First-principles data

According to DFT-PBEsol, Pr$_{3}$Si$_{2}$B$_{15}$ (Pmma, #51) has a crystallographic density D$_{x}$ of 4.73 g cm⁻³, an E$_{compound}$ − E$_{competing}$ phases of 23 meV per atom and a total density of states (TDOS) at E$_{F}$ of 0.14 per eV per atom. At the DFT-r2SCAN level, GdAl$_{23}$Ge$_{6}$O$_{48}$ (Pm, #6) shows a K$_{0}$ of 191 GPa. According to DFT-PBEsol, the (310) surface of VMo (Pm-3m, #221) has a surface formation energy of 3.34 J m-2. At the DFT-HSE06 level, Cs3Bi (Pm-3m) shows a mean atomic volume of 114.6 Å³/atom. According to DFT-HSE06, B$_{2}$TeO$_{6}$ (P2$_{1}$/c, #14) has a calculated smallest valence-to-conduction band separation at the same k-point of 5.54 eV. At the DFT-HSE06 level, PaO(BO$_{3}$) (P-1, #2) shows a calculated smallest valence-to-conduction band separation at the same k-point of 4.02 eV. According to DFT-r2SCAN, Nb$_{4}$Mo$_{2}$C$_{5}$ (C2/m, #12) has an E$_{form}$ of -0.44 eV/atom. At the DFT-PBEsol level, Cs$_{3}$LaF$_{6}$ (Ia-3, #206) (compare: mixture) shows a V$_{0}$ (PBEsol) of 26.76 Å³/atom and an E$_{form}$ at the PBEsol level of -3.264 eV/atom.